Simulation summary

With r²SCAN, we obtain for polar orthorhombic (Pca21) HfO2 with Ta on 12.5% of the cation sites and N on 6.25% of the anion sites (stress-free, one quasi-random Hf28Ta4O60N4 cell, lowest unconstrained path found for polarization reversal in 32 formula units) (remark: not checked against measurements) a ΔE_sw (switching barrier) of 64.5 meV per formula unit.
With r²SCAN, we obtain for polar orthorhombic (Pca21) HfO2 with Al on 3.12% of the cation sites and Nb on 3.12% of the cation sites (stress-free, one quasi-random Hf30AlNbO64 cell, uniform polarization reversal with oxygen crossing the cation planes, through Pbcm) (remark: not checked against measurements) a ΔE_sw (switching barrier) of 174.3 meV per formula unit, an E_reversed − E_initial (dopants fixed in place) of -2.0 meV per formula unit and a spontaneous polarization P_s (half the switched charge along c) of 72.4 μC cm⁻².
Calculations on polar orthorhombic HfO2 (S.G. 29, Pca21), 3.12% O site vacancies, uncompensated (Hf32O62 cell relaxed to zero stress, spatially uniform P reversal passing through the tetragonal configuration) with LDA (remark: not checked against measurements) yield a ΔE_sw (switching barrier) of 75.4 meV per formula unit, an E_reversed − E_initial (dopants fixed in place) of 0.0 meV per formula unit and a spontaneous polarization P_s (half the switched charge along c) of 58.3 μC cm⁻².
With PBEsol, we obtain for wurtzite GaN alloyed with Sc at 58.3% of the cation sites (no applied stress, one quasirandom Sc28Ga20N48 supercell, single-domain homogeneous reversal by way of the h-BN-type structure) (remark: not checked against measurements) a ΔE_sw (switching barrier) of 20.7 meV per formula unit and an E_reversed − E_initial (dopants fixed in place) of 2.1 meV per formula unit.
With r2SCAN+rVV10, we obtain for wurtzite Al0.75Sc0.25N with Ga on 16.7% of the cation sites ((0001) film at -1% biaxial strain, one quasi-random Al28Sc12Ga8N48 cell, uniform polarization reversal through the layered hexagonal structure) (remark: not checked against measurements) a ΔE_sw (switching barrier) of 404.2 meV per formula unit and an E_reversed − E_initial (dopants fixed in place) of 4.8 meV per formula unit.
Calculations on Pca2₁ ZrO2 with 6.25% Gd on cation sites, compensated by vacancies on 1.56% of O sites ((111)-oriented film at -1% epitaxial strain, biaxial, one Zr30Gd2O63 special quasirandom structure, uniform switching through the t-phase) with r²SCAN (remark: not checked against measurements) yield a ΔE_sw (switching barrier) of 29.8 meV per formula unit, an E_reversed − E_initial (dopants fixed in place) of 18.2 meV per formula unit and a spontaneous polarization P_s (half the switched charge along c) of 47.7 μC cm⁻².
Calculations on the polar Pca2₁ phase of HfO2 with 6.25 cat.% Y and 6.25 cat.% Ta (stress-free, single Hf28Y2Ta2O64 special quasirandom structure, lowest-barrier path found without constraints for polarization reversal in 32 formula units) with PBEsol (remark: not checked against measurements) yield a ΔE_sw (switching barrier) of 56.4 meV per formula unit.
With PBEsol, we obtain for Gd,Sc-codoped polar orthorhombic (Pca2_1) HfO2 with Gd on 3.12% and Sc on 3.12% of the cation sites and compensating vacancies on 1.56% of the O sites (0 GPa, one Hf30GdScO63 quasirandom supercell, spatially uniform +P to −P switching, tetragonal pathway) (remark: not checked against measurements) a ΔE_sw (switching barrier) of 62.4 meV per formula unit, an E_reversed − E_initial (dopants fixed in place) of 10.5 meV per formula unit and a spontaneous polarization P_s (half the switched charge along c) of 50.3 μC cm⁻².
Calculations on Pca2₁ Hf0.5Zr0.5O2 with 6.25% Ni on cation sites, compensated by vacancies on 3.12% of O sites (stress-free, single Hf15Zr15Ni2O62 special quasirandom structure, lowest-barrier path found without constraints for polarization reversal in 32 formula units) with r²SCAN (remark: not checked against measurements; an electronic state is unsure) yield a ΔE_sw (switching barrier) of 30.0 meV per formula unit.
Calculations on wurtzite GaN alloyed with Gd at 16.7% of the cation sites ((0001)-oriented film at +3% epitaxial strain, biaxial, one Ga40Gd8N48 special quasirandom structure, uniform switching through the hexagonal layered (h-BN-type) phase) with HSE06 on r2SCAN+rVV10 geometries (remark: not checked against measurements) yield a ΔE_sw (switching barrier) of 347.0 meV per formula unit.
With PBEsol, we obtain for Al-doped, O-deficient Pca2_1 Hf0.5Zr0.5O2 with Al on 6.25% of cation sites and O vacancies on 1.56% (charge-compensating) plus 3.12% (uncompensated) of the O sites (fully relaxed, one Hf15Zr15Al2O61 SQS, uniform shift-across (SA) switching path through Pbcm, O passing through the cation planes) (remark: not checked against measurements) a ΔE_sw (switching barrier) of 138.6 meV per formula unit, an E_reversed − E_initial (dopants fixed in place) of 34.1 meV per formula unit and a spontaneous polarization P_s (half the switched charge along c) of 69.6 μC cm⁻².
With r²SCAN, we obtain for Zr-doped Pca21 HfO2, 25% of cation sites, with (100)-layered dopants occupying adjacent cation planes in sequence (Hf24Zr8O64 cell relaxed to zero stress, spatially uniform P reversal passing through the tetragonal configuration) (remark: not checked against measurements) a ΔE_sw (switching barrier) of 72.5 meV per formula unit, an E_reversed − E_initial (dopants fixed in place) of 0.0 meV per formula unit and a spontaneous polarization P_s (half the switched charge along c) of 52.2 μC cm⁻².
Calculations on polar orthorhombic (Pca21) HfO2 ((111) film at +2% biaxial strain, uniform polarization reversal through the tetragonal structure) with r²SCAN (remark: not checked against measurements; the tetragonal structure is no minimum here, so the path may pass by others) yield a ΔE_sw (switching barrier) of 67.2 meV per formula unit and a spontaneous polarization P_s (half the switched charge along c) of 46.3 μC cm⁻².
With r2SCAN+rVV10, we obtain for wurtzite Al0.67Sc0.33N with Zn on 4.17% of the cation sites and Ti on 4.17% of the cation sites (stress-free, one quasi-random Al28Sc16Ti2Zn2N48 cell, lowest unconstrained path found for polarization reversal in 48 formula units) (remark: not checked against measurements; its saddle is one of uniform reversal) a ΔE_sw (switching barrier) of 51.0 meV per formula unit.
With r²SCAN, we obtain for La,Si-codoped polar orthorhombic (Pca2_1) Hf0.5Zr0.5O2 with La on 6.25% and Si on 3.12% of the cation sites and compensating vacancies on 1.56% of the O sites (no applied stress, Zr15Hf14La2SiO63 quasirandom supercell (one configuration), homogeneous reversal via polar-spacer layer interchange) (remark: not checked against measurements; includes an atom's hop to another site) a ΔE_sw (switching barrier) of 50.5 meV per formula unit, an E_reversed − E_initial (dopants fixed in place) of 10.7 meV per formula unit and a spontaneous polarization P_s (half the switched charge along c) of 46.8 μC cm⁻².
With r2SCAN+rVV10, we obtain for polar orthorhombic (Pca21) HfO2 with Fe on 12.5% of the cation sites and compensating vacancies on 3.12% of the O sites (stress-free, one quasi-random Hf28Fe4O62 cell, uniform polarization reversal with oxygen crossing the cation planes, through Pbcm) (remark: not checked against measurements; includes an atom's hop to another site) a ΔE_sw (switching barrier) of 141.5 meV per formula unit, an E_reversed − E_initial (dopants fixed in place) of 22.0 meV per formula unit and a spontaneous polarization P_s (half the switched charge along c) of 72.8 μC cm⁻².
Calculations on wurtzite Al0.67Sc0.33N alloyed with B at 4.17% of the cation sites (no applied stress, one quasirandom Al30Sc16B2N48 supercell, single-domain homogeneous reversal by way of the h-BN-type structure) with LDA (remark: not checked against measurements) yield a ΔE_sw (switching barrier) of 75.0 meV per formula unit and an E_reversed − E_initial (dopants fixed in place) of 2.7 meV per formula unit.
Calculations on the polar Pca2₁ phase of ZrO2 with 6.25 cat.% Y and 6.25 cat.% Nb ((001)-oriented film at -2% epitaxial strain, biaxial, one Zr28Y2Nb2O64 special quasirandom structure, uniform switching through the t-phase) with r2SCAN+rVV10 (remark: not checked against measurements) yield a ΔE_sw (switching barrier) of 36.2 meV per formula unit, an E_reversed − E_initial (dopants fixed in place) of -3.5 meV per formula unit and a spontaneous polarization P_s (half the switched charge along c) of 60.0 μC cm⁻².
Calculations on Pca2₁ Hf0.5Zr0.5O2 with 6.25% La on cation sites, compensated by vacancies on 1.56% of O sites (Hf15Zr15La2O63 SQS (one configuration), (001) film strained biaxially by -2%, collective polarization reversal, anions crossing the cation planes, Pbcm-mediated) with HSE06 on r2SCAN+rVV10 geometries (remark: not checked against measurements) yield a ΔE_sw (switching barrier) of 150.8 meV per formula unit.
Calculations on Y-doped, O-deficient Pca2_1 HfO2 with Y on 6.25% of cation sites and O vacancies on 1.56% (charge-compensating) plus 3.12% (uncompensated) of the O sites (fully relaxed, one Hf30Y2O61 SQS, uniform shift-across (SA) switching path through Pbcm, O passing through the cation planes) with r²SCAN (remark: not checked against measurements; an electronic state is unsure) yield a ΔE_sw (switching barrier) of 173.6 meV per formula unit, an E_reversed − E_initial (dopants fixed in place) of 19.4 meV per formula unit and a spontaneous polarization P_s (half the switched charge along c) of 67.5 μC cm⁻².
With LDA, we obtain for polar orthorhombic (Pca21) Hf0.5Zr0.5O2 with Ge on 6.25% of the cation sites ((001) film at 0% biaxial strain, one quasi-random Hf15Zr15Ge2O64 cell, uniform polarization reversal with the polar and spacer layers swapping roles) (remark: not checked against measurements) a ΔE_sw (switching barrier) of 31.8 meV per formula unit, an E_reversed − E_initial (dopants fixed in place) of 0.0 meV per formula unit and a spontaneous polarization P_s (half the switched charge along c) of 48.6 μC cm⁻².
Calculations on Pca2₁ Hf0.5Zr0.5O2 with 6.25% Al on cation sites, compensated by vacancies on 1.56% of O sites (Hf15Zr15Al2O63 SQS (one configuration), (001) film strained biaxially by 0%, collective polarization reversal, anions crossing the cation planes, Pbcm-mediated) with HSE06 on r2SCAN+rVV10 geometries (remark: not checked against measurements) yield a ΔE_sw (switching barrier) of 175.5 meV per formula unit.
Calculations on wurtzite AlN with 4.17% Mg and 2.08% Ta on the cation sublattice (no applied stress, one quasirandom Al45Mg2TaN48 supercell, single-domain homogeneous reversal by way of the h-BN-type structure) with r2SCAN+rVV10 (remark: not checked against measurements) yield a ΔE_sw (switching barrier) of 193.5 meV per formula unit, an E_reversed − E_initial (dopants fixed in place) of 1.2 meV per formula unit and a spontaneous polarization P_s (half the switched charge along c) of 132.5 μC cm⁻².
Calculations on the polar Pca2₁ phase of ZrO2 with 3.12 cat.% La and 3.12 cat.% Ta (no applied stress, Zr30LaTaO64 quasirandom supercell (one configuration), homogeneous reversal via polar-spacer layer interchange) with PBEsol (remark: not checked against measurements; the saddle didn't fully converge; the band's highest image may be no saddle; another path to the same state is lower) yield a ΔE_sw (switching barrier) of 94.5 meV per formula unit.
With HSE06 on r2SCAN+rVV10 geometries, we obtain for wurtzite GaN with 4.17% Zn and 4.17% Hf on the cation sublattice (no applied stress, one quasirandom Ga44Zn2Hf2N48 supercell, single-domain homogeneous reversal by way of the h-BN-type structure) (remark: not checked against measurements) a ΔE_sw (switching barrier) of 429.3 meV per formula unit.
With r²SCAN, we obtain for polar orthorhombic HfO2 (S.G. 29, Pca21), 1.56% O site vacancies, uncompensated ((001) film at -2% biaxial strain, Hf32O63 cell, uniform polarization reversal through the tetragonal structure) (remark: not checked against measurements) a ΔE_sw (switching barrier) of 85.2 meV per formula unit, an E_reversed − E_initial (dopants fixed in place) of 0.0 meV per formula unit and a spontaneous polarization P_s (half the switched charge along c) of 59.0 μC cm⁻².
With PBEsol, we obtain for Pca2₁ Hf0.5Zr0.5O2 with 3.12% Co on cation sites, compensated by vacancies on 1.56% of O sites (0 GPa, one Zr16Hf15CoO63 quasirandom supercell, spatially uniform +P to −P switching, tetragonal pathway) (remark: not checked against measurements) a ΔE_sw (switching barrier) of 46.8 meV per formula unit, an E_reversed − E_initial (dopants fixed in place) of 10.1 meV per formula unit and a spontaneous polarization P_s (half the switched charge along c) of 50.2 μC cm⁻².
Calculations on polar orthorhombic (Pca21) HfO2 with Ba on 3.12% of the cation sites and compensating vacancies on 1.56% of the O sites ((001) film at -2% biaxial strain, one quasi-random Hf31BaO63 cell, uniform polarization reversal with oxygen crossing the cation planes, through Pbcm) with HSE06 on r2SCAN+rVV10 geometries (remark: not checked against measurements) yield a ΔE_sw (switching barrier) of 154.3 meV per formula unit.
With LDA, we obtain for Ti-substituted wurtzite GaN (cation-site fraction 18.8%) with compensating cation vacancies (cation-site fraction 6.25%) (stress-free, single Ga36Ti9N48 special quasirandom structure, lowest-barrier path found without constraints for polarization reversal in 48 formula units) (remark: not checked against measurements) a ΔE_sw (switching barrier) of 95.3 meV per formula unit.
With PBEsol, we obtain for Y,Ti-codoped polar orthorhombic (Pca2_1) ZrO2 with Y on 12.5% and Ti on 6.25% of the cation sites and compensating vacancies on 3.12% of the O sites (stress-free, single Zr26Y4Ti2O62 special quasirandom structure, lowest-barrier path found without constraints for polarization reversal in 32 formula units) (remark: not checked against measurements; the polar phase is strongly distorted) a ΔE_sw (switching barrier) of 52.0 meV per formula unit.
With LDA, we obtain for polar orthorhombic (Pca21) ZrO2 with Ta on 3.12% of the cation sites and N on 1.56% of the anion sites (stress-free, one quasi-random Zr31TaO63N cell, lowest unconstrained path found for polarization reversal in 32 formula units) (remark: not checked against measurements; its saddle is one of uniform reversal) a ΔE_sw (switching barrier) of 36.9 meV per formula unit.
With LDA, we obtain for wurtzite Al0.83Sc0.17N with La on 4.17% of the cation sites (stress-free, one quasi-random Al38Sc8La2N48 cell, lowest unconstrained path found for polarization reversal in 48 formula units) (remark: not checked against measurements) a ΔE_sw (switching barrier) of 69.3 meV per formula unit.